1. HIO3 (P2_12_12_1): r²SCAN+D4 (remark: with a line 91% as strong at 693 cm⁻¹) ν (strongest Raman line) 769 cm^-1